{"compound": "N at the Σ17 (530)[001] STGB in bcc Mo", "system": "energetically preferred interstitial position, 0.87 nm² of boundary area per solute atom", "method": "DFT-r2SCAN", "remark": "this method missed its lab check", "segregation energy from interstitial solution in bulk molybdenum (negative when the solute is bound) [eV]": -1.95}
{"compound": "oxygen at the coincidence-lattice interface of molybdenum (110) with the tantalum-terminated (0001) face of WC-type TaN", "system": "interfacial solute density of one atom per 1.05 nm², 15:14 surface cells in coincidence at 0.4°, TaN side strained by 1.4% and -0.7%", "method": "RPBE", "remark": "not checked against measurements; an idealized interface, with no sites tried inside the TaN", "ΔE_seg for the lowest-energy segregation site, bulk Mo interstitial reference (negative = attractive) [eV]": -2.29}
{"compound": "C segregant at the O-terminated Mo(110)/SiO2(0001) coincidence interface (SiO2 as α-quartz)", "system": "interfacial solute density of one atom per 1.19 nm², 17:6 surface cells in coincidence at 4.7°, SiO2 side strained by -0.9% and -4.3%", "method": "DFT-r2SCAN", "remark": "not checked against measurements; an idealized interface, with no sites tried inside the SiO2; the partner has distorted", "ΔE_seg for the lowest-energy segregation site, bulk Mo interstitial reference (negative = attractive) [eV]": -1.36}
{"compound": "C at the coincidence interface of Mo(110) with Al-terminated α-Al2O3(0001)", "system": "most stable interstitial site, one solute atom per 0.77 nm², matched at 11:4 surface cells, rotated by 7.1°, Al2O3 strained by 2.4% and -3.9%", "method": "DFT-r2SCAN", "remark": "not checked against measurements; an idealized interface, with no sites tried inside the Al2O3; the cell's two interfaces act on each other across the thin layer", "segregation energy from interstitial solution in bulk molybdenum (negative when the solute is bound) [eV]": -2.00}
{"compound": "N at the coincidence interface of Mo(110) with N-terminated TiN(111)", "system": "interfacial solute density of one atom per 0.98 nm², 14:13 surface cells in coincidence at 0.8°, TiN side strained by 0.2% and -2.7%", "method": "DFT-r2SCAN", "remark": "not checked against measurements; an idealized interface, with no sites tried inside the TiN", "ΔE_seg for the lowest-energy segregation site, bulk Mo interstitial reference (negative = attractive) [eV]": -1.87}
{"compound": "B impurity at the Mo(110)/bcc-Ta(110) coincidence-site-lattice interface", "system": "A = 0.63 nm² per solute, coincidence lattice of 9:8 surface meshes, azimuthal rotation 19.5°, Ta strained by 1.1% and 1.1%", "method": "RPBE", "remark": "not checked against measurements; an idealized interface, with no sites tried inside the Ta; an atom of the conductor has entered the other material", "ΔE_seg for the lowest-energy segregation site, bulk Mo interstitial reference (negative = attractive) [eV]": -1.73}
{"compound": "hydrogen segregated at the Mo(110)∥N-terminated wz-AlN(000-1) coincidence interface", "system": "interfacial solute density of one atom per 0.84 nm², 6:5 surface cells in coincidence at 19.5°, AlN side strained by 1.4% and -0.6%", "method": "DFT-PBEsol", "remark": "not checked against measurements; an idealized interface, with no sites tried inside the AlN", "ΔE_seg for the lowest-energy segregation site, bulk Mo interstitial reference (negative = attractive) [eV]": -0.54}
{"compound": "interfacial B in the Mo(110)/Si3N4(0001) coincidence interface (beta polymorph of Si3N4)", "system": "solute occupying an Mo site 1.2 Å from the interface plane, one per 1.05 nm², surface cells matched 15:2, rotated by 19.5°, Si3N4 strained 3.6% and 1.5%", "method": "DFT-r2SCAN", "remark": "not checked against measurements; an idealized interface, with no sites tried inside the Si3N4", "segregation energy from interstitial solution in bulk molybdenum (negative when the solute is bound) [eV]": -1.48}
{"compound": "interfacial O at coincident Mo(110)/Ti(0001)", "system": "A = 1.05 nm² per solute, coincidence lattice of 15:14 surface meshes, azimuthal rotation 0.4°, Ti strained by 1.4% and -0.6%", "method": "DFT-PBEsol", "remark": "not checked against measurements; an idealized interface, with no sites tried inside the Ti; the partner has distorted; a lower, rearranged form isn't counted", "ΔE_seg for the lowest-energy segregation site, bulk Mo interstitial reference (negative = attractive) [eV]": -4.68}
{"compound": "interfacial B at coincident Mo(110)/Ru(0001)", "system": "A = 1.05 nm² per solute, coincidence lattice of 15:16 surface meshes, azimuthal rotation 24.7°, Ru strained by 3% and 0.9%", "method": "DFT-PBEsol", "remark": "not checked against measurements; an idealized interface, with no sites tried inside the Ru", "ΔE_seg for the lowest-energy segregation site, bulk Mo interstitial reference (negative = attractive) [eV]": -1.93}